First-principles data

compound; case; method; remark; r_min(Zr–Ir) measured from the solute [Å]; Zr solute charge from Bader analysis [e]; atomic magnetic moment of the Zr solute, Hirshfeld partitioning [Bohr magnetons]; zirconium solute atomic volume from Voronoi analysis [Å^3]
Zr at the Ir(111)/TaN(0001) coincidence interface with Ta-terminated WC-type TaN; lowest-energy site, one solute atom per 1.02 nm², 16:13 surface unit cell match, twist angle 13.9°, TaN strain 2.7% and 2.7%; DFT (r2SCAN); an idealized interface, with no sites tried inside the TaN; 2.73; 1.80; 0.00; 15.0